When L12 MnNi3 [Pm-3m] is calculated with r2SCAN, with independent particles, the film extinction coefficient at 193 nm is 1.92 and the film n at 193 nm is 0.98.